Computed values

At the HSE level, Pb substituting for Al in Ca4Al6O13 in I-43m (1 in 12) shows a calculated widest gap near the Fermi level of 2.264 eV, a calculated gap between filled and empty levels of 1.388 eV, a net spin moment of the cell of 1 μB and a largest spin moment on one atom of 0.159 μB.
According to TASK, a sheet of ScAgP2Se6 in P-31c (1 layer) has a calculated smallest direct gap of 2.438 eV.
According to EV93, tetragonal HoSF in P4/nmm has a largest spin moment on one atom of 3.790 μB.
According to optPBE-vdW, tantalum-site nickel (NiTa) in A15 Ta₃Sn (substituted fraction x = 1/24) has a substitution energy of 0.08 eV.
According to GGA-PBEsol, W2Mo7Pt3 in Pm has a density of states within about 0.4 eV of the Fermi level of 0.825 states/eV per atom.
According to LDA, neutral antisite scandium on the zinc sublattice (ScZn) (12-fold site) in hexagonal ScZn₂ in P6₃/mmc (supercell of 36 atoms, under zinc-rich conditions) (remark: doubtful: it includes the strain energy of another functional's geometry) has a formation energy of 1.52 eV.
At the HSE level, lithium-site silver (AgLi) in orthorhombic LiH₂AsOF₆ in Imma (substituted fraction x = 1/4) shows a lattice constant a of 7.759 Å, a lattice constant b of 10.76 Å, a lattice constant c of 6.431 Å, a mean distance from the doped site to its 6 nearest neighbours of 2.494 Å and a change in volume per atom of 6.065 %.
According to r²SCAN, neutral boron in an interstitial position (Bᵢ) in tetragonal MgY₃Pd₄ in P4/mmm (cell size N_atoms = 32) has a density of states within about 0.4 eV of the Fermi level of 0.487 states/eV per atom.
According to rMS-RPBEl, a (100) slab of tetragonal ordered SrS₀.₂Se₀.₈ in I4/mmm (6.5 Å thick layer) has an ionization potential of 3.56 eV.
According to r²SCAN, the (110) surface of FeF2 in C2/m (3.7 Å film) (remark: not the ground state) has a largest spin moment on one atom of 3.892 μB.
According to EAM (force field), a (112̄0) slab of rhombohedral Co₂Cu₃Al₂ in R3m (6.5 Å thick layer) has a surface energy of 1.62 J/m².
According to RS-DDH, a neutral Ra vacancy in Ra2ZnTeO6 in Fm-3m (30-atom cell) has a calculated widest gap near the Fermi level of 1.072 eV, a calculated gap between filled and empty levels of 0.000 eV, a net spin moment of the cell of 2 μB and a largest spin moment on one atom of 0.173 μB.
At the vdW-DF3-opt1 level, a film, in (100) orientation, of BaPd₂Sb₂ (thickness of about 7 Å, with substitution of the outermost Pd by Cu) (remark: doubtful) shows a density of states within about 0.2 eV of the Fermi level of 0.500 states/eV per atom.
According to EAM (force field), tetragonal Pd₄Ni₄Pt in I4/mmm has a bulk modulus of 173 GPa.
According to HSE, a (100) slab of tetragonal CsKS in P4/nmm (15.1 Å thick layer) has a surface energy of 0.22 J/m².
At the r²SCAN level, the (010) surface of Ca2LaIr in Pnma (4.8 Å film) shows a work function of 2.49 eV.